DFT results

aqueous cleavage of the Si-Si bond of Si(NH2)3-SiH3 (a cluster model of silicon-rich nitride) by HF, 3 extra explicit H2O, [etchant] = 1 M, associative pathway by ωB97M-V/SMD//B3LYP-D4 (remark: this method missed its lab check) => electronic energy of INT3 (adduct) relative to the separated reactants -134.4 kJ/mol, electronic energy of the fourth transition state relative to the separated reactants (Si-F forms) -90.3 kJ/mol, ΔE(INT4, adduct) vs. separated reactants -137.0 kJ/mol, electronic energy of the fifth transition state relative to the separated reactants (Si-Si breaks) -94.1 kJ/mol, electronic energy of the fifth intermediate relative to the separated reactants (with the bond broken and a new group on the center) -135.9 kJ/mol, electronic energy of the sixth transition state relative to the separated reactants (H transfer) -113.4 kJ/mol
HF-mediated Si–N bond breaking with H3O⁺ participation in the Si(NH2)3-NHSiF3 cluster model of SiN_x in aqueous media, 3 extra explicit H2O, [preassociated etchant] = 1 M, associative mechanism by ωB97M-V/SMD//B3LYP-D4 (remark: this method missed its lab check) => electronic energy of INT3 (adduct) relative to the separated reactants -172.9 kJ/mol, electronic energy of the fourth transition state relative to the separated reactants (Si-F forms) -143.8 kJ/mol, ΔE(INT4, adduct) vs. separated reactants -265.4 kJ/mol, electronic energy of the fifth transition state relative to the separated reactants (2 H transfers) -162.7 kJ/mol, electronic energy of the 5th intermediate (adduct) minus the sum of the electronic energies of the isolated reactants -186.8 kJ/mol, electronic energy of the sixth transition state relative to the separated reactants (Si-N breaks) -180.0 kJ/mol
aqueous cleavage of the Hf-O bond of Hf(OH)3-OZr(OH)3 (a cluster model of doped or mixed HfO2) by HF2⁻, extra explicit waters: 3, etchant: 1 M, path: new group binds to the metal first by ωB97M-V/SMD//B3LYP-D4 (remark: this method missed its lab check; includes the metal's uptake of water; the metal may hold too few waters; forms with a further bridge, which can be much lower, were left out) => electronic energy of the third intermediate relative to the separated reactants (with the bond whole and a new group other than water on the metal) -223.2 kJ/mol, electronic energy of TS4 (Hf–O bond cleavage) relative to the separated reactants -166.8 kJ/mol, relative electronic energy of the product complex (separated reactants set to zero) -200.4 kJ/mol
silicon nitride wet-etch step in which aqueous H3O⁺ breaks the Si-N bond of the model cluster Si(NHSiH3)(OH)2-NHSiH3 by acid hydrolysis, 3 extra explicit H2O, [etchant] = 1 M, associative pathway by ωB97M-V/SMD//B3LYP-D4 (remark: this method missed its lab check) => electronic energy of INT3 (adduct) relative to the separated reactants -93.5 kJ/mol, relative electronic energy of the product complex (separated reactants set to zero) -102.8 kJ/mol
acid hydrolysis of the Si-O bond in the silicon oxynitride cluster model Si(NHSiH3)2(OH)-OSiH3 by aqueous H3O⁺, 3 extra explicit H2O, [etchant] = 1 M, associative pathway by ωB97M-V/SMD//B3LYP-D4 (remark: this method missed its lab check) => electronic energy of INT3 (adduct) relative to the separated reactants -66.7 kJ/mol, electronic energy of the fourth transition state relative to the separated reactants (2 H transfers) -37.2 kJ/mol, ΔE(INT4, adduct) vs. separated reactants -51.6 kJ/mol, ΔE_elec of TS5 (Si-O bond rupture) relative to infinitely separated reactants -38.1 kJ/mol, relative electronic energy of the product complex (separated reactants set to zero) -70.7 kJ/mol
borosilicate glass Si-O scission by HF (aqueous, cluster model SiF3-OB(OH)2), 3 extra explicit H2O, [etchant] = 1 M, associative pathway by ωB97M-V/SMD//B3LYP-D4 (remark: this method missed its lab check) => electronic energy of INT3 (adduct) relative to the separated reactants -81.6 kJ/mol, electronic energy of TS4 (Si–O bond cleavage) relative to the separated reactants -58.0 kJ/mol, relative electronic energy of the product complex (separated reactants set to zero) -88.2 kJ/mol
the aqueous cleavage of the Si-N bond of Si(OSiH3)(NH2)2-NHSiH3 (a cluster model of silicon oxynitride) by water, 3 further explicit waters, in pure water, associative path by ωB97M-V/SMD//B3LYP-D4 (remark: this method missed its lab check) => electronic energy of INT3 (adduct) relative to the separated reactants -46.7 kJ/mol, electronic energy of TS4 (Si–N bond cleavage) relative to the separated reactants -36.9 kJ/mol, relative electronic energy of the product complex (separated reactants set to zero) -97.4 kJ/mol
the aqueous cleavage of the Si-N bond of Si(NH2)2(OH)-NHSiH3 (a cluster model of silicon nitride) by water (helped by HF), 3 further explicit waters, etchant at 1 mol/L, associative path by ωB97M-V/SMD//B3LYP-D4 (remark: this method missed its lab check) => electronic energy of INT3 (adduct) relative to the separated reactants -106.1 kJ/mol, electronic energy of TS4 (Si–N bond cleavage) relative to the separated reactants -84.1 kJ/mol, relative electronic energy of the product complex (separated reactants set to zero) -158.4 kJ/mol